Calculated properties

formula & space group & case & theory & remark & chlorine Bader net charge at a total defect charge of -1 [e] \\
\hline
rhombohedral Bi2Se3 & R-3m & interstitial Cl & r2SCAN+rVV10 & the guest may have taken a host atom's site & -0.65 \\